First-principles data

According to r2SCAN+rVV10, Cd substituting for Ca in Ca2Ga2O5 (space group Ima2) (1 in 8) has an energy of substitution of 4.38 eV.